compound	case	theory	remark	equilibrium trap charge state with the Fermi level at E$_{v}$ of InAs [e]	thermodynamically stable charge state at E$_{F}$ = E$_{CBM}$ in InAs [e]
an As vacancy near the interface of HfO2 on In-terminated InAs(001)	5.0 Å into the InAs from interface 1, the upper cation-terminated (001) face of InAs against HfO2, at a site bonded to 4 In	HSE06 hybrid DFT	one site in one model; shallow levels aren't counted	3	1